formula	symmetry	theory	result
AgSbP2Te6	R-3	r²SCAN+rVV10	magnetic moment 0.0 μB per atom
vacancy-ordered double perovskite cesium hexaiodohafnate	-	r²SCAN+rVV10	shear modulus 8 GPa; Young's modulus of elasticity 20 GPa